First-principles data

monoclinic hafnium oxide (P21/c), tantalum-magnesium pair (Ta(Hf)–Mg(Hf)), charge -2, spin 1/2, about C1 symmetry, nucleus: O with 1 Ta at 1.98 Å, 1 Hf at 2.00 Å and 1 Mg at 2.04 Å, 1.98 Å from the atom with the most spin / DD-PBE0 on HSE06 geometries / isotropic ¹⁷O hyperfine coupling a: 2.59 MHz / axial ¹⁷O hyperfine coupling b (A∥ = a + 2b): -1.79 MHz / quadrupole coupling eQVzz/h of ¹⁷O: 1.23 MHz / net spin on the atom (in its Voronoi cell): 0.012 electrons
alpha-alumina, hydrogen-calcium pair (H(i)–Ca(Al)), charge +2, spin 1, about C1 symmetry, nucleus: O with 4 Al at 1.88 to 2.12 Å and 1 O at 2.14 Å, 7.11 Å from the atom with the most spin / HSE06 / isotropic ¹⁷O hyperfine coupling a: -28.2 MHz / axial ¹⁷O hyperfine coupling b (A∥ = a + 2b): -38.1 MHz / quadrupole coupling eQVzz/h of ¹⁷O: -8.07 MHz / field-gradient asymmetry η: 0.40 / net spin on the atom (in its Voronoi cell): 0.462 electrons / net s spin on the atom (in its PAW sphere): 0.010 electrons
baddeleyite (zirconia), vacancy-calcium pair (V(O)–Ca(Zr)), charge -1, spin 1/2, on the O site with 3 Zr at a mean 2.09 Å, about C1 symmetry, nucleus: O with 4 Zr at 2.16 to 2.27 Å, 2.21 Å from the atom with the most spin / r2SCAN on HSE06 geometries (remark: in a test radical the isotropic part was over 25% off the all-electron value) / isotropic ¹⁷O hyperfine coupling a: -6.55 MHz / axial ¹⁷O hyperfine coupling b (A∥ = a + 2b): -1.46 MHz